Computed values

rev-vdW-DF2//r2SCAN+rVV10 gives bis(ethylcyclopentadienyl)ruthenium adsorbed on a full inhibitor layer of methanesulfonic acid (bound by MeSO3H + OH* → CH3SO3* + H2O; 3.4 per nm²), less one molecule per cell, on amorphous SiO2 with 4.1 OH per nm² (1.45 nm² cell) (remark: not checked against measurements; one patch of a glass that a learned potential made; the slab has a lower form) an adsorption energy of the intact molecule, negative when bound of -0.79 eV.